pristine (10-10) face of AlN, ordered monolayer of the alcohol C18H38O (R-OH → RO* + H*, R = octadecyl, H* on a surface anion), 4.32 molecules per nm², 2 per cell | optB88-vdW on rev-vdW-DF2 geometries (remark: not checked against measurements) | per-molecule reaction energy ΔEr (from the uncoated surface and gaseous reactant, ΔEr < 0 favorable) -5.29 eV
bare tetragonal SrTiO3(001), SrO-ended, ordered monolayer of the sulfonic acid C4H10O3S (R-SO3H → RSO3* + H*, R = butyl, H* on a surface anion), 2.2 molecules per nm², 2 per cell | r2SCAN+rVV10 on rev-vdW-DF2 geometries (remark: not checked against measurements) | per-molecule reaction energy ΔEr (from the uncoated surface and gaseous reactant, ΔEr < 0 favorable) -3.44 eV
uncovered (110) surface of SnO2 with the rutile structure, ordered monolayer of the phosphonic acid C4H11O3P (R-PO(OH)2 → RPO3H* + H*, R = butyl, H* on a surface anion), 3.11 molecules per nm², 2 per cell | optB88-vdW on rev-vdW-DF2 geometries (remark: not checked against measurements; sensitive to the slab's thickness; a proton has passed between the heads, so the equation gives their average form) | per-molecule reaction energy ΔEr (from the uncoated surface and gaseous reactant, ΔEr < 0 favorable) -3.77 eV
bare RuAl(110), ordered monolayer of the thiol C11H22S (R-SH → RS* + ½ H2, R = undec-10-enyl), 3.99 molecules per nm², 1 per cell | BEEF-vdW on rev-vdW-DF2 geometries (remark: not checked against measurements; r2SCAN+rVV10's magnetism here may be an artefact) | per-molecule reaction energy ΔEr (from the uncoated surface and gaseous reactant, ΔEr < 0 favorable) -2.48 eV | substrate workfunction (WF) before SAM deposition 4.91 eV
unmodified platinum (111), ordered monolayer of the carboxylic acid C12H22O2 (R-COOH → RCOO* + ½ H2, R = undec-10-enyl), 5 molecules per nm², 1 per cell | r2SCAN+rVV10 on rev-vdW-DF2 geometries (remark: not checked against measurements) | per-molecule reaction energy ΔEr (from the uncoated surface and gaseous reactant, ΔEr < 0 favorable) -1.22 eV | substrate workfunction (WF) before SAM deposition 5.84 eV
pristine (0001) surface of hexagonal La2O3, ordered monolayer of the carboxylic acid C5H10O2 (R-COOH → RCOO* + H*, R = butyl, H* on a surface anion), 4.99 molecules per nm², 2 per cell | optB88-vdW on rev-vdW-DF2 geometries (remark: not checked against measurements; includes a rearrangement of the surface) | per-molecule reaction energy ΔEr (from the uncoated surface and gaseous reactant, ΔEr < 0 favorable) -2.29 eV
unmodified aluminum (111), ordered monolayer of the thiol C2H6S (R-SH → RS* + ½ H2, R = ethyl), 4.15 molecules per nm², 2 per cell | r2SCAN+rVV10 on rev-vdW-DF2 geometries (remark: not checked against measurements; a thicker slab binds a little more weakly) | per-molecule reaction energy ΔEr (from the uncoated surface and gaseous reactant, ΔEr < 0 favorable) -1.21 eV
Si(111), with one OH on each top Si atom, ordered monolayer of the aminosilane C12H29NSi (O-H* + R-SiMe2(NMe2) → O-SiMe2R* + HNMe2, R = octyl), 2.61 molecules per nm², 1 per cell | r2SCAN+rVV10 on rev-vdW-DF2 geometries (remark: not checked against measurements) | per-molecule reaction energy ΔEr (from the uncoated surface and gaseous reactant, ΔEr < 0 favorable) -1.28 eV
unmodified iridium (111), ordered monolayer of the thiol C6H5F9S (R-SH → RS* + ½ H2, R = 1H,1H,2H,2H-perfluorohexyl), 2.24 molecules per nm², 1 per cell | r2SCAN+rVV10 on rev-vdW-DF2 geometries (remark: not checked against measurements; a thicker slab probably binds a little more strongly) | per-molecule reaction energy ΔEr (from the uncoated surface and gaseous reactant, ΔEr < 0 favorable) -2.43 eV
pristine anatase TiO2(101), ordered monolayer of the carboxylic acid C8H8O2 (R-COOH → RCOO* + H*, R = benzyl, H* on a surface anion), 2.58 molecules per nm², 1 per cell | rev-vdW-DF2 (remark: not checked against measurements) | per-molecule reaction energy ΔEr (from the uncoated surface and gaseous reactant, ΔEr < 0 favorable) -1.74 eV | area-normalised energy of reaction between the uncoated substrate and the vapour (negative when exothermic) -4.5 eV/nm²